transition-state theory on HSE06-D3(BJ)//r²SCAN+rVV10 predicts that the reaction H* + H* → H2(g) (recombinative desorption) at the two atoms of the upper terrace's last dimer (Si-H and Si-H) on otherwise clean, 2×1-reconstructed (001) face of silicon with rebonded steps of type SB (periodic surface cell, 4.73 nm²) (remark: r2SCAN+rVV10 missed its lab check on barriers; the steps were kept buckled, though a level form with spins is lower in some methods) has a log10(k/s⁻¹) at 400 °C of -3.9, a log10(k/s⁻¹) at 600 °C of 0.1, a log10(k/s⁻¹) at 800 °C of 2.7 and a log10(k/s⁻¹) at 1000 °C of 4.4.

transition-state theory on r²SCAN+rVV10 gives the reaction O-SiCl3* + H2O → O-SiCl2(OH)* + HCl (co-reactant's ligand exchange; following O-H* + SiCl4 → O-SiCl3* + HCl; the grafted Si is bonded to one O of the surface) on hydroxylated α-cristobalite SiO2(101) with 4.9 single silanols per nm² (periodic surface cell, 1.63 nm²) (remark: this method missed its lab check on barriers; a higher saddle may lie on the way) a log₁₀ of the first-order rate constant for reaction from the adsorbed state, in s⁻¹, at 300 °C of 6.0 and a log₁₀ of the first-order rate constant for reaction from the adsorbed state, in s⁻¹, at 400 °C of 6.7.

transition-state theory on r²SCAN+rVV10 gives the reaction H* + H* → H2(g) (recombinative desorption) at facing atoms of two dimer rows (Ge-H and Ge-H) on Si(001) surface with a 2×1 surface unit cell and H termination (periodic surface cell, 2.36 nm²) (remark: this method missed its lab check on barriers; the path was followed in a higher electronic state) a log10(k/s⁻¹) at 400 °C of -1.2, a log10(k/s⁻¹) at 600 °C of 2.2, a log10(k/s⁻¹) at 800 °C of 4.3 and a log10(k/s⁻¹) at 1000 °C of 5.8.